Relaxed structures from a DFT study of Pd on Al's site at the 1/2⟨110⟩ 60° dislocation in Al (Fm-3m)

They can include metastable forms and reference structures, such as a clean host or a free molecule. Learned potentials proposed many of the starting structures, and made any amorphous part.

The defect in the dipole's cell (Al629Pd), relaxed in PBEsol with the first 429 atoms held:
630
Lattice="43.3893 0 -0.7098 1.2841 27.7781 0.7352 0 0 8.5178" pbc="T T T"
Al 42.283 10.453 -0.291
Al 39.009 12.646 -0.262
Al 24.313 5.518 -0.17
Al 40.767 8.048 -0.192
Al 37.442 10.248 -0.186
Al 34.174 12.468 -0.155
Al 36.067 0.99 -0.058
Al 32.639 3.179 -0.118
Al 37.671 3.33 -0.068
Al 29.294 5.449 -0.14
Al 34.268 5.519 -0.109
Al 39.254 5.678 -0.104
Al 26.018 7.792 -0.125
Al 30.944 7.769 -0.119
Al 21.109 7.94 -0.125
Al 35.867 7.873 -0.133
Al 27.684 10.086 -0.096
Al 32.569 10.109 -0.125
Al 22.811 10.21 -0.08
Al 41.154 1.187 -0.003
Al 42.734 3.523 -0.03
Al 2.209 8.272 0.344
Al 3.698 10.674 0.251
Al 0.896 5.864 0.652
Al 2.873 1.386 0.794
Al 4.491 3.717 0.83
Al 39.265 24.295 0.781
Al 44.328 24.488 0.819
Al 40.845 26.63 0.753
Al 41.233 19.77 0.943
Al 42.745 22.14 0.854
Al 8.019 1.49 0.991
Al 42.991 15.171 1.014
Al 39.718 17.365 1.043
Al 13.153 1.408 1.09
Al 9.747 3.768 1.118
Al 6.125 5.994 1.135
Al 41.42 12.756 1.096
Al 38.171 14.949 1.142
Al 14.944 3.61 1.175
Al 21.814 5.596 1.242
Al 43.195 8.152 1.166
Al 39.868 10.345 1.187
Al 36.594 12.546 1.214
Al 35.153 3.246 1.332
Al 26.805 5.466 1.262
Al 31.78 5.468 1.298
Al 36.758 5.592 1.316
Al 16.768 5.804 1.251
Al 41.759 5.77 1.322
Al 11.492 6.012 1.274
Al 28.48 7.762 1.299
Al 33.406 7.808 1.298
Al 23.559 7.853 1.292
Al 18.676 8.045 1.302
Al 38.322 7.954 1.264
Al 13.914 8.303 1.338
Al 25.244 10.131 1.331
Al 30.127 10.079 1.312
Al 35.008 10.167 1.269
Al 38.609 1.086 1.392
Al 40.196 3.424 1.367
Al 9.278 8.399 1.398
Al 20.391 10.314 1.353
Al 15.6 10.571 1.396
Al 17.28 12.84 1.433
Al 10.841 10.766 1.463
Al 12.485 13.056 1.479
Al 14.131 15.335 1.505
Al 9.285 15.421 1.545
Al 15.8 17.611 1.541
Al 2.543 26.828 1.519
Al 4.59 8.361 1.597
Al 6.091 10.733 1.584
Al 7.673 13.087 1.55
Al 4.438 15.35 1.617
Al 1.169 17.57 1.647
Al 6.042 17.709 1.586
Al 10.927 17.733 1.557
Al 2.744 19.945 1.594
Al 12.593 20.028 1.586
Al 7.667 20.05 1.58
Al 4.342 22.299 1.57
Al 14.298 22.302 1.631
Al 9.317 22.37 1.6
Al 5.97 24.639 1.578
Al 7.621 26.969 1.622
Al 2.851 12.971 1.67
Al 10.992 24.67 1.651
Al 12.698 26.944 1.728
Al 1.298 10.569 1.763
Al 1.9 3.621 2.147
Al 38.295 26.529 2.14
Al 0.314 1.288 2.159
Al 3.465 5.945 2.217
Al 41.802 24.394 2.223
Al 43.389 26.731 2.198
Al 5.437 1.463 2.298
Al 43.678 19.864 2.326
Al 40.24 22.048 2.268
Al 7.12 3.751 2.441
Al 43.83 12.869 2.449
Al 42.132 17.473 2.403
Al 38.805 19.665 2.425
Al 15.714 1.298 2.523
Al 10.59 1.477 2.476
Al 42.283 10.453 2.548
Al 40.58 15.061 2.495
Al 37.313 17.248 2.538
Al 17.508 3.488 2.596
Al 12.357 3.721 2.583
Al 40.767 8.048 2.648
Al 39.009 12.646 2.577
Al 35.76 14.847 2.631
Al 32.639 3.179 2.722
Al 29.294 5.449 2.7
Al 24.312 5.518 2.669
Al 34.268 5.519 2.73
Al 19.304 5.694 2.663
Al 39.254 5.678 2.736
Al 14.176 5.92 2.684
Al 8.78 6.023 2.666
Al 26.018 7.792 2.714
Al 30.943 7.769 2.72
Al 21.109 7.94 2.714
Al 35.867 7.873 2.706
Al 16.274 8.166 2.736
Al 27.684 10.086 2.743
Al 32.569 10.109 2.714
Al 37.442 10.248 2.653
Al 34.174 12.468 2.684
Al 36.067 0.99 2.781
Al 41.154 1.187 2.837
Al 37.671 3.33 2.771
Al 42.734 3.523 2.809
Al 11.592 8.408 2.785
Al 22.811 10.21 2.76
Al 17.988 10.436 2.791
Al 13.221 10.698 2.846
Al 19.672 12.708 2.832
Al 6.946 8.365 2.88
Al 8.466 10.761 2.934
Al 14.886 12.964 2.875
Al 10.078 13.096 2.929
Al 16.541 15.235 2.907
Al 11.711 15.399 2.942
Al 5.264 13.044 3.023
Al 6.861 15.402 2.995
Al 3.602 17.651 3.031
Al 8.484 17.739 2.988
Al 13.367 17.689 2.969
Al 5.204 20.01 3.003
Al 15.051 19.967 3.008
Al 10.131 20.057 3.002
Al 1.852 22.226 2.984
Al 6.83 22.35 3.002
Al 11.806 22.353 3.037
Al 3.457 24.572 2.968
Al 8.481 24.676 3.034
Al 5.082 26.911 2.983
Al 3.698 10.674 3.091
Al 2.017 15.271 3.087
Al 13.506 24.626 3.097
Al 10.161 26.978 3.105
Al 2.209 8.272 3.184
Al 15.237 26.868 3.173
Al 0.896 5.864 3.491
Al 2.873 1.386 3.633
Al 39.265 24.295 3.62
Al 40.845 26.63 3.592
Al 4.491 3.717 3.669
Al 42.745 22.14 3.694
Al 44.328 24.488 3.658
Al 8.019 1.49 3.83
Al 41.233 19.77 3.782
Al 13.153 1.408 3.929
Al 41.42 12.756 3.935
Al 42.991 15.171 3.853
Al 39.718 17.365 3.882
Al 14.944 3.61 4.014
Al 9.747 3.768 3.958
Al 6.125 5.994 3.974
Al 43.195 8.152 4.005
Al 39.868 10.345 4.027
Al 38.171 14.949 3.981
Al 26.805 5.466 4.102
Al 31.78 5.468 4.137
Al 21.814 5.596 4.082
Al 16.768 5.804 4.09
Al 11.492 6.012 4.114
Al 28.48 7.762 4.138
Al 33.406 7.808 4.137
Al 23.559 7.853 4.131
Al 18.676 8.045 4.142
Al 38.322 7.954 4.104
Al 35.008 10.167 4.108
Al 36.594 12.546 4.053
Al 38.609 1.086 4.231
Al 35.153 3.246 4.171
Al 40.196 3.424 4.206
Al 36.758 5.592 4.155
Al 41.759 5.77 4.161
Al 13.914 8.303 4.177
Al 9.278 8.399 4.238
Al 25.244 10.131 4.17
Al 30.127 10.079 4.152
Al 20.391 10.314 4.192
Al 15.6 10.571 4.235
Al 10.841 10.766 4.302
Al 17.28 12.84 4.272
Al 12.485 13.056 4.318
Al 14.131 15.335 4.344
Al 4.59 8.361 4.436
Al 6.091 10.733 4.423
Al 7.673 13.087 4.389
Al 9.285 15.421 4.384
Al 15.8 17.611 4.38
Al 6.042 17.709 4.425
Al 10.927 17.733 4.397
Al 2.744 19.945 4.433
Al 12.593 20.028 4.425
Al 7.667 20.05 4.419
Al 4.342 22.299 4.409
Al 9.317 22.37 4.44
Al 5.97 24.639 4.417
Al 2.543 26.828 4.358
Al 2.851 12.971 4.509
Al 4.438 15.35 4.456
Al 1.169 17.57 4.487
Al 14.298 22.302 4.47
Al 10.992 24.67 4.49
Al 7.621 26.969 4.461
Al 1.298 10.569 4.602
Al 12.698 26.944 4.567
Al 0.314 1.288 4.998
Al 1.9 3.621 4.986
Al 38.295 26.529 4.98
Al 43.389 26.731 5.037
Al 5.437 1.463 5.137
Al 3.465 5.945 5.056
Al 40.24 22.048 5.107
Al 41.802 24.394 5.062
Al 42.132 17.473 5.243
Al 43.678 19.864 5.165
Al 10.59 1.477 5.316
Al 7.12 3.751 5.281
Al 43.83 12.869 5.289
Al 40.58 15.061 5.334
Al 38.805 19.665 5.265
Al 15.714 1.298 5.362
Al 17.508 3.488 5.436
Al 12.357 3.721 5.422
Al 42.283 10.453 5.387
Al 39.009 12.646 5.417
Al 37.313 17.248 5.377
Al 29.294 5.449 5.539
Al 24.312 5.518 5.508
Al 19.304 5.694 5.502
Al 14.176 5.92 5.523
Al 8.78 6.023 5.506
Al 35.867 7.873 5.545
Al 40.767 8.048 5.487
Al 37.442 10.248 5.493
Al 34.174 12.468 5.523
Al 35.76 14.847 5.471
Al 36.067 0.99 5.62
Al 32.639 3.179 5.561
Al 37.671 3.33 5.61
Al 42.734 3.523 5.648
Al 34.268 5.519 5.57
Al 39.254 5.678 5.575
Al 26.018 7.792 5.553
Al 30.944 7.769 5.56
Al 21.109 7.94 5.553
Al 16.274 8.166 5.576
Al 11.592 8.408 5.624
Al 27.684 10.086 5.582
Al 32.569 10.109 5.554
Al 22.811 10.21 5.599
Al 17.988 10.436 5.63
Al 41.154 1.187 5.676
Al 6.946 8.365 5.72
Al 13.221 10.698 5.685
Al 19.672 12.708 5.671
Al 14.886 12.964 5.714
Al 16.541 15.235 5.746
Al 8.466 10.761 5.773
Al 10.078 13.096 5.768
Al 6.861 15.402 5.835
Al 11.711 15.399 5.781
Al 8.484 17.739 5.827
Al 13.367 17.689 5.809
Al 5.204 20.01 5.842
Al 15.051 19.967 5.847
Al 10.131 20.057 5.841
Al 1.852 22.226 5.823
Al 6.83 22.35 5.841
Al 3.457 24.572 5.807
Al 5.082 26.911 5.823
Al 3.698 10.674 5.93
Al 5.264 13.044 5.863
Al 2.017 15.271 5.926
Al 3.602 17.651 5.871
Al 11.806 22.353 5.877
Al 13.506 24.626 5.936
Al 8.481 24.676 5.873
Al 10.161 26.978 5.945
Al 2.209 8.272 6.023
Al 15.237 26.868 6.012
Al 0.896 5.864 6.33
Al 40.845 26.63 6.432
Al 2.873 1.386 6.472
Al 4.491 3.717 6.508
Al 42.745 22.14 6.533
Al 39.265 24.295 6.459
Al 44.328 24.488 6.497
Al 41.233 19.77 6.622
Al 8.019 1.49 6.669
Al 42.991 15.171 6.692
Al 39.718 17.365 6.722
Al 13.153 1.408 6.769
Al 9.747 3.768 6.797
Al 6.125 5.994 6.814
Al 43.195 8.152 6.845
Al 41.42 12.756 6.775
Al 38.171 14.949 6.82
Al 14.944 3.61 6.853
Al 26.805 5.466 6.941
Al 21.814 5.596 6.921
Al 16.768 5.804 6.929
Al 38.322 7.954 6.943
Al 35.008 10.167 6.948
Al 39.868 10.345 6.866
Al 36.594 12.546 6.893
Al 35.153 3.246 7.01
Al 40.196 3.424 7.046
Al 31.78 5.468 6.976
Al 36.758 5.592 6.995
Al 41.759 5.77 7
Al 11.493 6.012 6.953
Al 28.48 7.762 6.977
Al 33.406 7.808 6.976
Al 23.559 7.853 6.971
Al 18.676 8.045 6.981
Al 13.914 8.303 7.016
Al 25.244 10.131 7.01
Al 30.127 10.079 6.991
Al 20.391 10.314 7.032
Al 38.609 1.086 7.071
Al 9.278 8.399 7.077
Al 15.6 10.571 7.074
Al 10.841 10.766 7.142
Al 17.28 12.84 7.112
Al 7.673 13.087 7.228
Al 12.485 13.056 7.157
Al 14.131 15.335 7.183
Al 9.285 15.421 7.223
Al 15.8 17.611 7.219
Al 10.927 17.733 7.236
Al 4.342 22.299 7.248
Al 2.543 26.828 7.197
Al 4.59 8.361 7.275
Al 6.091 10.733 7.262
Al 2.851 12.971 7.348
Al 4.438 15.35 7.295
Al 1.169 17.57 7.326
Al 6.042 17.709 7.265
Al 2.744 19.945 7.273
Al 12.593 20.028 7.264
Al 7.667 20.05 7.258
Al 14.298 22.302 7.31
Al 9.317 22.37 7.279
Al 5.97 24.639 7.256
Al 10.992 24.67 7.33
Al 7.621 26.969 7.301
Al 1.298 10.569 7.442
Al 12.698 26.944 7.406
Al 0.314 1.288 7.838
Al 1.9 3.621 7.826
Al 38.295 26.529 7.819
Al 3.465 5.945 7.895
Al 40.24 22.048 7.947
Al 41.802 24.394 7.901
Al 43.389 26.731 7.876
Al 5.437 1.463 7.977
Al 43.678 19.864 8.005
Al 7.12 3.751 8.12
Al 43.83 12.869 8.128
Al 42.132 17.473 8.082
Al 38.805 19.665 8.104
Al 15.714 1.298 8.202
Al 10.59 1.477 8.155
Al 40.58 15.061 8.174
Al 37.313 17.248 8.217
Al 17.508 3.488 8.275
Al 12.357 3.721 8.262
Al 19.304 5.694 8.341
Al 8.78 6.023 8.345
Al 35.76 14.847 8.31
Al 14.176 5.92 8.362
Al 16.274 8.166 8.415
Al 11.592 8.408 8.464
Al 17.988 10.436 8.47
Al 13.221 10.698 8.524
Al 19.672 12.708 8.511
Al 6.946 8.365 8.559
Al 8.466 10.761 8.613
Al 14.886 12.964 8.553
Al 10.078 13.096 8.607
Al 16.541 15.235 8.586
Al 11.711 15.399 8.621
Al 13.367 17.689 8.648
Al 3.457 24.572 8.647
Al 5.264 13.044 8.702
Al 6.861 15.402 8.674
Al 3.602 17.651 8.71
Al 8.484 17.739 8.667
Al 5.204 20.01 8.681
Al 15.051 19.967 8.687
Al 10.131 20.057 8.68
Al 1.852 22.226 8.663
Al 6.83 22.35 8.681
Al 11.806 22.353 8.716
Al 8.481 24.676 8.713
Al 5.082 26.911 8.662
Al 2.017 15.271 8.766
Al 13.506 24.626 8.776
Al 10.161 26.978 8.784
Al 15.237 26.868 8.852
Al 25.91 0.848 -0.27
Al 20.824 1.062 -0.308
Al 30.969 0.829 -0.163
Al 27.615 3.144 -0.191
Al 22.586 3.272 -0.235
Al 29.323 12.4 -0.083
Al 30.938 14.728 -0.086
Al 24.482 12.492 -0.044
Al 26.13 14.783 -0.016
Al 29.384 19.387 0.063
Al 24.707 19.54 0.132
Pd 26.56 21.853 0.206
Al 32.539 21.815 0.332
Al 28.688 23.847 0.318
Al 23.59 24.239 0.287
Al 25.435 26.396 0.363
Al 30.541 26.273 0.465
Al 34.142 24.107 0.63
Al 35.74 26.437 0.666
Al 37.716 21.955 0.809
Al 23.373 0.951 1.123
Al 18.27 1.181 1.108
Al 36.408 19.545 1.118
Al 28.435 0.823 1.188
Al 25.108 3.189 1.201
Al 20.052 3.374 1.178
Al 34.919 17.139 1.213
Al 33.525 0.909 1.315
Al 30.123 3.135 1.264
Al 31.749 12.415 1.306
Al 33.348 14.769 1.278
Al 26.899 12.425 1.358
Al 22.074 12.592 1.393
Al 28.529 14.734 1.373
Al 23.737 14.874 1.429
Al 30.156 17.045 1.37
Al 31.698 19.431 1.416
Al 18.943 15.114 1.468
Al 25.411 17.172 1.457
Al 20.626 17.389 1.513
Al 27.05 19.531 1.49
Al 22.346 19.669 1.568
Al 17.499 19.878 1.586
Al 29.921 21.764 1.614
Al 24.343 21.901 1.638
Al 19.291 22.125 1.639
Al 26.176 24.083 1.695
Al 21.075 24.343 1.708
Al 16.022 24.549 1.695
Al 27.997 26.286 1.801
Al 22.875 26.533 1.781
Al 17.779 26.763 1.767
Al 31.523 24.065 1.86
Al 33.176 26.358 2.003
Al 35.152 21.872 2.086
Al 36.71 24.198 2.155
Al 20.824 1.062 2.534
Al 25.912 0.861 2.566
Al 27.617 3.143 2.647
Al 22.588 3.271 2.605
Al 30.984 0.845 2.678
Al 32.528 17.076 2.721
Al 34.033 19.451 2.705
Al 29.322 12.403 2.758
Al 24.482 12.493 2.797
Al 30.937 14.728 2.755
Al 26.131 14.781 2.82
Al 27.773 17.093 2.833
Al 21.338 14.986 2.869
Al 23.021 17.262 2.909
Al 18.221 17.503 2.949
Al 29.341 19.425 2.895
Al 27.167 21.851 2.946
Al 24.706 19.515 2.974
Al 19.93 19.772 2.998
Al 21.802 22.024 3.062
Al 16.791 22.224 3.058
Al 23.658 24.202 3.127
Al 18.547 24.449 3.124
Al 32.496 21.815 3.178
Al 28.893 24.04 3.154
Al 25.445 26.409 3.21
Al 20.327 26.651 3.191
Al 30.589 26.316 3.299
Al 34.12 24.099 3.471
Al 35.735 26.433 3.505
Al 37.715 21.955 3.648
Al 18.269 1.181 3.948
Al 28.442 0.827 4.03
Al 23.375 0.95 3.964
Al 25.109 3.185 4.041
Al 20.051 3.376 4.017
Al 36.409 19.546 3.957
Al 30.126 3.139 4.105
Al 31.749 12.415 4.146
Al 33.349 14.769 4.117
Al 34.917 17.141 4.051
Al 33.525 0.906 4.157
Al 26.9 12.428 4.199
Al 22.073 12.589 4.233
Al 28.529 14.74 4.212
Al 30.149 17.058 4.205
Al 23.735 14.873 4.267
Al 18.942 15.112 4.308
Al 25.409 17.148 4.303
Al 31.671 19.442 4.254
Al 20.63 17.389 4.352
Al 27.03 19.503 4.365
Al 22.341 19.666 4.409
Al 17.501 19.88 4.427
Al 29.823 21.783 4.467
Al 24.474 21.897 4.455
Al 19.288 22.127 4.479
Al 26.275 24.079 4.536
Al 21.087 24.344 4.544
Al 16.023 24.549 4.534
Al 28.018 26.322 4.65
Al 22.888 26.526 4.617
Al 17.778 26.765 4.606
Al 31.488 24.053 4.701
Al 33.169 26.35 4.844
Al 35.15 21.873 4.924
Al 36.71 24.199 4.994
Al 25.916 0.854 5.414
Al 20.825 1.064 5.368
Al 22.587 3.271 5.444
Al 30.983 0.842 5.518
Al 27.617 3.142 5.488
Al 34.028 19.455 5.54
Al 29.321 12.403 5.596
Al 24.482 12.491 5.636
Al 30.937 14.73 5.591
Al 32.525 17.078 5.558
Al 26.132 14.777 5.664
Al 21.337 14.986 5.707
Al 27.775 17.086 5.68
Al 29.339 19.42 5.75
Al 23.021 17.261 5.753
Al 18.221 17.504 5.787
Al 24.705 19.519 5.807
Al 19.931 19.774 5.84
Al 27.134 21.864 5.947
Al 21.804 22.024 5.882
Al 16.79 22.224 5.898
Al 32.485 21.818 6.012
Al 28.883 24.038 6.007
Al 23.659 24.209 5.959
Al 18.548 24.449 5.96
Al 25.452 26.407 6.044
Al 20.326 26.652 6.03
Al 30.584 26.312 6.146
Al 34.11 24.096 6.313
Al 35.729 26.431 6.346
Al 37.719 21.953 6.487
Al 23.376 0.949 6.802
Al 18.27 1.182 6.786
Al 36.407 19.544 6.793
Al 28.438 0.821 6.872
Al 30.125 3.135 6.945
Al 25.109 3.187 6.882
Al 20.054 3.374 6.856
Al 34.918 17.139 6.889
Al 33.521 0.905 6.997
Al 26.899 12.424 7.038
Al 31.749 12.414 6.985
Al 33.348 14.77 6.956
Al 30.153 17.05 7.047
Al 22.075 12.591 7.072
Al 28.53 14.733 7.053
Al 23.737 14.871 7.105
Al 18.944 15.114 7.148
Al 25.412 17.163 7.145
Al 31.692 19.43 7.087
Al 20.627 17.388 7.19
Al 27.046 19.522 7.243
Al 22.345 19.668 7.248
Al 17.499 19.878 7.266
Al 29.854 21.761 7.316
Al 24.348 21.904 7.279
Al 19.29 22.125 7.318
Al 26.199 24.089 7.39
Al 21.075 24.343 7.379
Al 16.022 24.55 7.373
Al 22.872 26.537 7.45
Al 17.778 26.763 7.446
Al 28.013 26.278 7.505
Al 31.479 24.049 7.554
Al 33.161 26.347 7.685
Al 35.161 21.869 7.76
Al 36.712 24.198 7.829
Al 32.531 17.072 8.399
Al 34.039 19.445 8.377
Al 21.339 14.988 8.548
Al 27.774 17.091 8.519
Al 23.017 17.261 8.588
Al 18.22 17.506 8.627
Al 19.939 19.777 8.679
Al 21.825 22.027 8.73
Al 16.789 22.225 8.738
Al 18.549 24.448 8.801
Al 20.321 26.654 8.869
